| Compound | Case | Functional | Remark | Harmonic frequency [cm⁻¹] |
|---|---|---|---|---|
| hydroxylated (101) face of α-cristobalite SiO$_{2}$ with 4.9 OH nm⁻² present as single silanols | band of the Si-O stretch of O bonded to Hf and Si (mixed with the Hf-O stretch of O bonded to Hf and Si; one mode per cell) at the reacting site before the step O-Hf(OMe)3* → O-HfH(OMe)2* + H2C=O (earlier: Hf(OMe)4 monomer binds at O-H and loses OMe as MeOH), in-plane cell area of 1.6 nm² | GGA-PBEsol | such values missed their lab check in r2SCAN+rVV10 | 1024 |